According to DFT-r2SCAN, an O atom (bonded to 2 In and 1 Zn; to 3 In and 1 Zn without the defect; 3.02 Å from the defect) at interstitial H (charge +1; as a hydroxyl; nearest metals Zn at 2.2 Å, In at 2.5 Å, Zn at 2.5 Å, In at 2.5 Å and In at 2.6 Å) in amorphous InGaZnO_x (In/Ga/Zn molar ratio 5/1/6) (remark: not checked against measurements; a learned potential made the glass; without the cell's charged background, about 0.2 eV higher per unit of positive charge; with the core hole its sign may differ) has an O 1s binding energy shift without final-state effects, relative to the O average in the defect-free film of 0.04 eV and a defect-induced initial-state shift in the O 1s binding energy of the same atom of -0.21 eV.
At the r2SCAN ΔSCF level, C on O's site next to Zr on Ga's site in beta-Ga2O3 [C2/m] (charge -1, on the Ga site with 6 O at 1.94 to 2.08 Å and the O site with 4 Ga at 1.87 to 2.08 Å, atom: Zr with 5 O at 2.02 to 2.30 Å and 1 C at 2.10 Å, part of the defect) (remark: such values missed their lab check, which had only other elements) shows a Zr 3d core-level binding energy shift relative to substitutional Zr on the Ga site in charge state +1 of -2.12 eV, an initial-state contribution to the Zr 3d core-level shift relative to substitutional Zr on the Ga site in charge state +1 of -1.79 eV and a final-state component of the Zr 3d CLS (vs. Zr_Ga with q = +1) of -0.33 eV.